- SrIr<sub>2</sub>B<sub>2</sub> (Fddd), Vac<sub>Ir</sub><sup>0</sup>, vs. pure elements, 30 atoms/cell: r2SCAN meta-GGA formation energy E<sub>f</sub> 3.02 eV
- W4MoGe5Si5 (Cm), neutral Ge vacancy (next to 2 Ge, 3 Si and 5 W), 30-atom cell, from the pure elements: r²SCAN+SOC (remark: doubtful: it includes the strain energy of another functional's geometry) formation energy E<sub>f</sub> 1.60 eV
- ordered Sn<sub>0.4</sub>Ge<sub>0.6</sub>S<sub>0.2</sub>Se<sub>0.8</sub> (Cm), Vac<sub>Ge</sub><sup>0</sup> (site 3 of 3), vs. pure elements, 30 atoms/cell: MACE-MPA-0 (machine-learned potential) formation energy E<sub>f</sub> 0.01 eV
- Ir<sub>3</sub>Co<sub>5</sub> (I4/mmm), Co<sub>Ir</sub><sup>0</sup> (next to 8 Co and 4 Ir), 32-site supercell, μ_Ir at the Ir-rich limit: r²SCAN+rVV10 formation energy E<sub>f</sub> -0.46 eV
- PbSn<sub>2</sub>SSe<sub>2</sub> (I4/mmm), Vac<sub>Sn</sub><sup>0</sup>, vs. pure elements, 30 atoms/cell: HSE06 hybrid DFT (remark: doubtful: it includes the strain energy of another functional's geometry) formation energy E<sub>f</sub> 0.65 eV
- TiNb<sub>2</sub>As (P1), Vac<sub>Nb</sub><sup>0</sup> (14-fold site), vs. pure elements, 32 atoms/cell: r2SCAN meta-GGA formation energy E<sub>f</sub> 3.04 eV
- MgLaCu<sub>2</sub>Ga<sub>2</sub> (C2/m), Vac<sub>La</sub><sup>0</sup>, vs. pure elements, 24 atoms/cell: r2SCAN meta-GGA formation energy E<sub>f</sub> 3.89 eV
- LaZr8 (I4/mmm), neutral He interstitial, 27-atom cell, Zr-rich: PET-MAD-S 1.6 (machine-learned potential) formation energy E<sub>f</sub> 2.35 eV
- V2IrCoSi2 (Pm), neutral V vacancy (site 1 of 8), 48-atom cell, from the pure elements: DFT (PBEsol) formation energy E<sub>f</sub> 4.40 eV
- CsSnF2Br (Cm), neutral F vacancy, 35-atom cell, from the pure elements: r2SCAN meta-GGA (remark: doubtful: it includes the strain energy of another functional's geometry) formation energy E<sub>f</sub> 4.91 eV
- HfTaPd<sub>6</sub> (P6<sub>3</sub>/mmc), C<sub>i</sub><sup>0</sup>, vs. pure elements, 32 atoms/cell: r2SCAN meta-GGA formation energy E<sub>f</sub> 2.04 eV
- In7AlN8 (P3m1), neutral O interstitial, 48-atom cell, from the pure elements: DFT-LDA (remark: doubtful: it includes the strain energy of another functional's geometry) formation energy E<sub>f</sub> -1.56 eV
- Ca2MgAu (P4/mmm), neutral Ca-on-Mg antisite, 32-atom cell, from the pure elements: r2SCAN meta-GGA formation energy E<sub>f</sub> 0.33 eV
- TiMo<sub>3</sub>S<sub>7</sub>Se (Pm), Vac<sub>S</sub><sup>0</sup> (site 4 of 7), vs. pure elements, 24 atoms/cell: TM (remark: doubtful: it includes the strain energy of another functional's geometry) formation energy E<sub>f</sub> 2.05 eV
- SiBiTe<sub>3</sub>, Si<sub>Bi</sub><sup>0</sup> in a sheet, vs. pure elements, 30 atoms/cell: HSE06 hybrid DFT (remark: doubtful: it includes the strain energy of another functional's geometry) formation energy E<sub>f</sub> 1.62 eV
- ordered PtS<sub>0.5</sub>Se<sub>1.25</sub>Te<sub>0.25</sub> (P3m1), Vac<sub>Pt</sub><sup>0</sup> (site 3 of 4), vs. pure elements, 36 atoms/cell: optB88-vdW (remark: doubtful: it includes the strain energy of another functional's geometry) formation energy E<sub>f</sub> 2.77 eV
- CsH (P6<sub>3</sub>/mmc), Vac<sub>Cs</sub><sup>0</sup>, 36-site supercell, μ_Cs at the Cs-rich limit: HSE06 hybrid DFT (remark: doubtful: it includes the strain energy of another functional's geometry) formation energy E<sub>f</sub> 3.14 eV
- Ir3Rh (C2/m), neutral Ir vacancy (site 3 of 3), 32-atom cell, Ir-rich: r²SCAN+SOC (remark: doubtful: it includes the strain energy of another functional's geometry) formation energy E<sub>f</sub> 1.84 eV
- Rh<sub>2</sub>Pd (P-3m1), Vac<sub>Pd</sub><sup>0</sup>, 27-site supercell, μ_Pd at the Pd-rich limit: MACE-MPA-0 (machine-learned potential) formation energy E<sub>f</sub> 1.36 eV
- Y<sub>2</sub>Sn<sub>3</sub>Sb (I4<sub>1</sub>/amd), Y<sub>Sn</sub><sup>0</sup> (12-fold site), vs. pure elements, 24 atoms/cell: DFT-LDA (remark: doubtful: it includes the strain energy of another functional's geometry) formation energy E<sub>f</sub> 0.91 eV
- Ag<sub>3</sub>Zn<sub>3</sub>In (P6<sub>3</sub>/m), Zn<sub>Ag</sub><sup>0</sup>, vs. pure elements, 28 atoms/cell: r²SCAN+D3(BJ)+SOC (remark: doubtful: it includes the strain energy of another functional's geometry) formation energy E<sub>f</sub> 0.28 eV
- Ba<sub>2</sub>Pt<sub>4</sub>NiGe<sub>3</sub> (P-4m2), Vac<sub>Pt</sub><sup>0</sup> (site 2 of 3), vs. pure elements, 30 atoms/cell: r²SCAN+SOC (remark: doubtful: it includes the strain energy of another functional's geometry) formation energy E<sub>f</sub> 1.05 eV
- ordered MgGa<sub>1.5</sub>Al<sub>0.5</sub>O<sub>4</sub> (C2/m), Vac<sub>O</sub><sup>0</sup> (next to 1 Al, 1 Ga and 2 Mg), vs. pure elements, 28 atoms/cell: r2SCAN meta-GGA formation energy E<sub>f</sub> 5.52 eV
- CaIr<sub>2</sub>Si (I4<sub>1</sub>/amd), Vac<sub>Si</sub><sup>0</sup>, vs. pure elements, 32 atoms/cell: r2SCAN meta-GGA formation energy E<sub>f</sub> 4.35 eV
- ordered PdTe<sub>1.5</sub>Se<sub>0.5</sub> (P2<sub>1</sub>), Vac<sub>Pd</sub><sup>0</sup> (next to 2 Se and 4 Te), vs. pure elements, 24 atoms/cell: rev-vdW-DF2 (remark: doubtful: it includes the strain energy of another functional's geometry) formation energy E<sub>f</sub> 1.00 eV
- Li2RhGa (F-43m), neutral Rh-on-Ga antisite, 32-atom cell, from the pure elements: vdW-DF (remark: doubtful: it includes the strain energy of another functional's geometry) formation energy E<sub>f</sub> 1.24 eV
- Mo<sub>2</sub>Ir<sub>5</sub>Pt (Amm2), Vac<sub>Ir</sub><sup>0</sup> (site 2 of 3), vs. pure elements, 32 atoms/cell: HSE06 hybrid DFT (remark: doubtful: it includes the strain energy of another functional's geometry) formation energy E<sub>f</sub> 2.27 eV
- Sc<sub>2</sub>Pt<sub>3</sub>CuSi<sub>4</sub> (P-4m2), Si<sub>i</sub><sup>0</sup>, vs. pure elements, 40 atoms/cell: DFT (PBEsol) formation energy E<sub>f</sub> 2.06 eV
- VMo<sub>2</sub>TaS<sub>8</sub> (Imm2), Va<sub>S</sub><sup>0</sup> (site 3 of 4), vs. pure elements, 24 atoms/cell: HSE06+D3(BJ) (remark: doubtful: it includes the strain energy of another functional's geometry) formation energy E<sub>f</sub> 4.05 eV
- ikunolite (Bi<sub>4</sub>S<sub>3</sub>), Vac<sub>S</sub><sup>0</sup> (6-fold site), 28-site supercell, μ_Bi at the Bi-rich limit: rVV10 formation energy E<sub>f</sub> 1.50 eV
- Co<sub>3</sub>AuSb<sub>12</sub> (R-3), Co<sub>Sb</sub><sup>0</sup> (next to 2 Co), vs. pure elements, 32 atoms/cell: PET-OMat-S (machine-learned potential) formation energy E<sub>f</sub> 2.21 eV
- Y4RuIr (C2/c), neutral Y vacancy (12-fold site), 24-atom cell, from the pure elements: HSE06 hybrid DFT (remark: doubtful: it includes the strain energy of another functional's geometry) formation energy E<sub>f</sub> 2.38 eV